First-principles data

- SnZn4S3Se2 (R3m): PBE hole mass (harmonic mean over directions) 0.424 m_e
- C6Si5Sn (#6), biaxial ε∥ = +1.5%, (001) plane: PBEsol hole mass (harmonic mean over directions) 0.547 m_e